Computed values

Dy16O23(O2) (P1) / DFT-r2SCAN / volumetric mass density 8.27 g/cm^3 / E_compound − E_competing phases 22 meV per atom
trigonal Li2SrCdAs2 (P3m1) / r2SCAN+rVV10 / volumetric mass density 4.79 g/cm^3 / E_compound − E_competing phases -15 meV per atom / cohesive energy 3.03 eV per atom
NaInS2 (R-3m) / DFT-r2SCAN / volumetric mass density 4.01 g/cm^3 / E_compound − E_competing phases -72 meV per atom / cohesive energy 3.45 eV per atom
trigonal Ir9Si5 (P-3m1) / DFT-r2SCAN / volumetric mass density 15.30 g/cm^3 / E_compound − E_competing phases 18 meV per atom / cohesive energy 6.84 eV per atom / D(E_F) 0.64 per eV per atom
rhombohedral TmTa2Pt15Sn2 (R-3m) / DFT-r2SCAN / volumetric mass density 19.06 g/cm^3 / E_compound − E_competing phases 32 meV per atom / D(E_F) 0.34 per eV per atom
triclinic Fe13Ti7O30 (P1) / r2SCAN+U / volumetric mass density 4.90 g/cm^3 / E_compound − E_competing phases 28 meV per atom
Mg12C15H16Br24 (P3) / DFT-r2SCAN / volumetric mass density 3.21 g/cm^3 / E_compound − E_competing phases 29 meV per atom / cohesive energy 4.02 eV per atom
monoclinic ZnBe2Te3 (Cc) / DFT-r2SCAN / volumetric mass density 5.27 g/cm^3 / E_compound − E_competing phases 10 meV per atom / cohesive energy 3.14 eV per atom
rhombohedral Ni3Al2Si3 (R3m) / DFT-r2SCAN / volumetric mass density 5.04 g/cm^3 / E_compound − E_competing phases 43 meV per atom / cohesive energy 4.88 eV per atom / D(E_F) 0.17 per eV per atom
hexagonal Pt6AlSi2 (P-62m) / DFT-r2SCAN / volumetric mass density 15.66 g/cm^3 / E_compound − E_competing phases 145 meV per atom / cohesive energy 5.91 eV per atom / D(E_F) 0.31 per eV per atom
ZrW3N6 (P63/mcm) / DFT-r2SCAN / volumetric mass density 10.14 g/cm^3 / cohesive energy 6.65 eV per atom / D(E_F) 0.16 per eV per atom
Zn2SiSe4 (I-4) / r2SCAN+rVV10 / volumetric mass density 4.93 g/cm^3 / E_compound − E_competing phases 13 meV per atom / cohesive energy 3.39 eV per atom
triclinic Ag15Cd8ZnGe7BSe32 (P1) / HSEsol / volumetric mass density 5.78 g/cm^3 / E_compound − E_competing phases 32 meV per atom
tetragonal Cu2Sb (dicopper antimonide) (P4/nmm) / DFT-r2SCAN / volumetric mass density 8.53 g/cm^3 / E_compound − E_competing phases 31 meV per atom / cohesive energy 3.41 eV per atom / D(E_F) 0.27 per eV per atom [lab value: density = 8.42 g/cm³ (cuprostibite, calculated from cell, natural mineral, X-ray)]
tetragonal Mn3Pd5CuPb (P4/mmm) / DFT-r2SCAN / volumetric mass density 10.47 g/cm^3 / E_compound − E_competing phases 27 meV per atom / cohesive energy 4.08 eV per atom / D(E_F) 0.26 per eV per atom
WPt3 (C2/m) / DFT-r2SCAN / volumetric mass density 20.98 g/cm^3 / E_compound − E_competing phases 28 meV per atom / cohesive energy 6.53 eV per atom / D(E_F) 0.65 per eV per atom
Ta3Sn2C2 (R-3m) / DFT-r2SCAN / volumetric mass density 12.36 g/cm^3 / cohesive energy 6.86 eV per atom / D(E_F) 0.392 per eV per atom
monoclinic Zn2V2O7 (zinc pyrovanadate) (P21/c) / DFT-r2SCAN / volumetric mass density 4.44 g/cm^3 / E_compound − E_competing phases 14 meV per atom / cohesive energy 5.16 eV per atom
orthorhombic Nb8Si11As5 (Amm2) / DFT-r2SCAN / volumetric mass density 6.23 g/cm^3 / E_compound − E_competing phases 50 meV per atom / cohesive energy 5.43 eV per atom / D(E_F) 0.25 per eV per atom
trigonal K2Ti3Sb2Te2 (P-3m1) / r2SCAN+rVV10 / volumetric mass density 4.49 g/cm^3 / E_compound − E_competing phases 188 meV per atom / cohesive energy 3.71 eV per atom / D(E_F) 0.37 per eV per atom
cubic Sr3YBiSe3 (I-43m) / DFT-r2SCAN / volumetric mass density 5.32 g/cm^3 / E_compound − E_competing phases 49 meV per atom / cohesive energy 4.44 eV per atom
ThAgAsO (I4/mmm) / DFT-r2SCAN / volumetric mass density 9.66 g/cm^3 / E_compound − E_competing phases 105 meV per atom / cohesive energy 5.57 eV per atom / D(E_F) 0.53 per eV per atom
CsLiTe (P4/nmm) / r2SCAN+rVV10 / volumetric mass density 4.29 g/cm^3 / E_compound − E_competing phases -54 meV per atom / cohesive energy 2.91 eV per atom
tetragonal MgIn2Te4 (magnesium indium telluride) (P-42m) / DFT-PBEsol / volumetric mass density 5.25 g/cm^3 / E_compound − E_competing phases -2 meV per atom [lab value: MgIn2Te4 (β-Cu2HgI4 type, I-42m): density = 5.39 g/cm³]
hexagonal TiTa2AlB4 (P63/mmc) / DFT-r2SCAN / volumetric mass density 9.03 g/cm^3 / cohesive energy 6.87 eV per atom / D(E_F) 0.368 per eV per atom
tetragonal NiPt3Be2 (P4/mmm) / DFT-r2SCAN / volumetric mass density 15.47 g/cm^3 / E_compound − E_competing phases 131 meV per atom / cohesive energy 5.34 eV per atom / D(E_F) 0.39 per eV per atom
orthorhombic V2TeO7 (P212121) / DFT-r2SCAN / volumetric mass density 3.40 g/cm^3 / E_compound − E_competing phases 23 meV per atom / cohesive energy 5.18 eV per atom
ScNiB4 (Cmmm) / DFT-r2SCAN / volumetric mass density 4.66 g/cm^3 / E_compound − E_competing phases -25 meV per atom / cohesive energy 6.18 eV per atom / D(E_F) 0.31 per eV per atom
beta-iron(III) molybdate / DFT-r2SCAN / volumetric mass density 3.51 g/cm^3 / E_compound − E_competing phases -4 meV per atom / cohesive energy 5.51 eV per atom
tetragonal sodium tetrathioantimonate (P-421c) / r2SCAN+rVV10 / volumetric mass density 2.92 g/cm^3 / E_compound − E_competing phases -20 meV per atom / cohesive energy 3.26 eV per atom
monoclinic Zr4W3Mo3Re2 (C2/m) / DFT-r2SCAN / volumetric mass density 12.03 g/cm^3 / E_compound − E_competing phases 0 meV per atom / cohesive energy 6.78 eV per atom / D(E_F) 0.43 per eV per atom
trigonal CuGe2SiSbTe (P3m1) / r2SCAN+rVV10 / volumetric mass density 5.43 g/cm^3 / E_compound − E_competing phases 78 meV per atom / cohesive energy 3.71 eV per atom / D(E_F) 0.15 per eV per atom